When Ti4Ru3Pd (Pmmm) is calculated with DFT (r2SCAN), the principal component of the electric field gradient at the palladium site is 2.54 ×10²¹ V/m², the quadrupole asymmetry parameter for palladium is 0.45, the unsigned quadrupole coupling constant (QCC) of Pd is 40.6 MHz and the highest nuclear quadrupole resonance frequency of palladium is 11.7 MHz.
We ran r2SCAN+rVV10 on K4Pu3HfTe8 (No. 166) and found that its principal component of the electric field gradient at the hafnium site is -1.73 ×10²¹ V/m², its quadrupole asymmetry parameter for hafnium is 0.00, its unsigned quadrupole coupling constant (QCC) of Hf is 141 MHz and its highest nuclear quadrupole resonance frequency of hafnium is 30.2 MHz.
When Ba2CrTiSe6 (P-3m1) is calculated with r2SCAN+rVV10, the principal component of the electric field gradient at the selenium site is 7.94 ×10²¹ V/m² and the quadrupole asymmetry parameter for selenium is 0.55.
When MgMn3TiO8 (No. 12) is calculated with r2SCAN+U, the principal component of the electric field gradient at the magnesium site is 0.74 ×10²¹ V/m², the quadrupole asymmetry parameter for magnesium is 0.44, the unsigned quadrupole coupling constant (QCC) of Mg is 3.58 MHz, the highest nuclear quadrupole resonance frequency of magnesium is 1.04 MHz, the principal component of the electric field gradient at the titanium site is 5.62 ×10²¹ V/m² and the quadrupole asymmetry parameter for titanium is 0.47.
We ran DFT (r2SCAN) on LiBa2AgO4 (No. 123) and found that its principal component of the electric field gradient at the lithium site is 0.44 ×10²¹ V/m², its quadrupole asymmetry parameter for lithium is 0.00, its unsigned quadrupole coupling constant (QCC) of Li is 0.423 MHz, its highest nuclear quadrupole resonance frequency of lithium is 0.212 MHz, its principal component of the electric field gradient at the silver site is 5.67 ×10²¹ V/m² and its quadrupole asymmetry parameter for silver is 0.00.
When La3RhNTe (No. 11) is calculated with r2SCAN+rVV10, the principal component of the electric field gradient at the rhodium site is -6.63 ×10²¹ V/m², the quadrupole asymmetry parameter for rhodium is 0.31, the principal component of the electric field gradient at the nitrogen site is -1.22 ×10²¹ V/m², the quadrupole asymmetry parameter for nitrogen is 0.35, the unsigned quadrupole coupling constant (QCC) of N is 0.602 MHz and the highest nuclear quadrupole resonance frequency of nitrogen is 0.504 MHz.
When Pb2InGaS5 (No. 36) is calculated with DFT (r2SCAN), the principal component of the electric field gradient at the indium site is 2.69 ×10²¹ V/m², the quadrupole asymmetry parameter for indium is 0.80, the unsigned quadrupole coupling constant (QCC) of In is 50.1 MHz, the highest nuclear quadrupole resonance frequency of indium is 7.91 MHz, the principal component of the electric field gradient at the gallium site is -4.42 ×10²¹ V/m² and the quadrupole asymmetry parameter for gallium is 0.36.
We ran DFT (r2SCAN) on Tl2BaCeF8 (No. 47) and found that its principal component of the electric field gradient at the thallium site is 9.32 ×10²¹ V/m², its quadrupole asymmetry parameter for thallium is 0.33, its principal component of the electric field gradient at the barium site is 6.45 ×10²¹ V/m², its quadrupole asymmetry parameter for barium is 0.60, its unsigned quadrupole coupling constant (QCC) of Ba is 36.8 MHz and its highest nuclear quadrupole resonance frequency of barium is 19.5 MHz.